Formula	Space group	System	Theory	Result
Co$_7$Zr$_4$Ge$_6$	Im-3m, no. 229	indium incorporated on the zirconium sublattice (In$_{Zr}$), 1/8 substitution	r²SCAN+SOC	substitutional energy 2.9 eV
Hf4TiCrC4	C2/m	neutral N interstitial, 30-atom cell	AM05	DOS within ~0.4 eV of E$_F$ 0.481 states/eV per atom
PtRh$_4$Ta$_5$	P4/mmm, no. 123	-	r²SCAN+D3(BJ)+SOC	DOS within ~0.2 eV of E$_F$ 0.702 states/eV per atom
Cr$_3$Ge	Pm-3n, no. 223	gallium incorporated on the germanium sublattice (Ga$_{Ge}$), 12.5% Ga substitution	HSEsol	DOS within ~0.4 eV of E$_F$ 0.512 states/eV per atom